DFT results

Within r2SCAN, La2CSe (space group R-3m) is found to have an average QTAIM charge of La of 1.69 e, an average QTAIM charge of C of -2.06 e and an average QTAIM charge of Se of -1.33 e.
olivine-type NaTbGeO4 was studied in r2SCAN, where its average QTAIM charge of Na equals 0.88 e, its average QTAIM charge of Tb equals 2.25 e, its average QTAIM charge of Ge equals 2.41 e and its average QTAIM charge of O equals -1.39 e.
Ca3Si4P6 (space group P21/m) was studied in r2SCAN, where its average QTAIM charge of Ca equals 1.49 e, its average QTAIM charge of Si equals 1.58 e and its average QTAIM charge of P equals -1.80 e.
Rb2Pa(PO4)2 (space group P-3) was studied in r2SCAN, where its average QTAIM charge of Rb equals 0.90 e, its average QTAIM charge of Pa equals 2.83 e, its average QTAIM charge of P equals 3.87 e and its average QTAIM charge of O equals -1.54 e.
Within r2SCAN, KBa2IrO4 (space group I4/mmm) is found to have an average QTAIM charge of K of 0.79 e, an average QTAIM charge of Ba of 1.55 e, an average QTAIM charge of Ir of 1.07 e and an average QTAIM charge of O of -1.24 e.
Within r2SCAN, TiNi9Zn2 (space group P4/mmm) is found to have an average QTAIM charge of Ti of 1.45 e, an average QTAIM charge of Ni of -0.23 e and an average QTAIM charge of Zn of 0.31 e.
Within r2SCAN+rVV10, Ba4IrAu (space group C2/c) is found to have an average QTAIM charge of Ba of 0.84 e, an average QTAIM charge of Ir of -1.97 e and an average QTAIM charge of Au of -1.38 e.
Within r2SCAN+rVV10, RuC3O3Br2 (space group C2/m) is found to have an average QTAIM charge of Ru of 1.02 e, an average QTAIM charge of C of 1.11 e, an average QTAIM charge of O of -1.16 e and an average QTAIM charge of Br of -0.44 e.
Within r2SCAN+rVV10, C13H8Cl2N6O2 (space group P-1) is found to have an average QTAIM charge of C of 0.23 e, an average QTAIM charge of H of 0.16 e, an average QTAIM charge of O of -0.51 e, an average QTAIM charge of N of -0.47 e and an average QTAIM charge of Cl of -0.22 e.
NiIr2Se5 (space group Cmcm) was studied in r2SCAN+rVV10, where its average QTAIM charge of Ni equals 0.46 e, its average QTAIM charge of Ir equals 0.22 e and its average QTAIM charge of Se equals -0.18 e.
Within r2SCAN, cesium hexafluoroscandate (space group P21/c) is found to have an average QTAIM charge of Cs of 0.92 e, an average QTAIM charge of Sc of 2.23 e and an average QTAIM charge of F of -0.83 e.
Within r2SCAN, triclinic copper(II) tungstate is found to have an average QTAIM charge of Cu of 1.31 e, an average QTAIM charge of W of 3.09 e and an average QTAIM charge of O of -1.10 e.
VRuPt2 (space group P4/mmm) was studied in r2SCAN, where its average QTAIM charge of V equals 1.34 e, its average QTAIM charge of Ru equals -0.02 e and its average QTAIM charge of Pt equals -0.66 e.
Within r2SCAN, Sr3Cu2Al2 (space group Pbcm) is found to have an average QTAIM charge of Sr of 1.23 e, an average QTAIM charge of Cu of -1.23 e and an average QTAIM charge of Al of -0.61 e.
TmNiGe3 (space group Cmmm) was studied in r2SCAN, where its average QTAIM charge of Tm equals 1.63 e, its average QTAIM charge of Ni equals -0.57 e and its average QTAIM charge of Ge equals -0.35 e.
Within r2SCAN+rVV10, Cs8Au4Br3Cl (space group R-3m) is found to have an average QTAIM charge of Cs of 0.81 e, an average QTAIM charge of Au of -0.78 e, an average QTAIM charge of Br of -0.83 e and an average QTAIM charge of Cl of -0.86 e.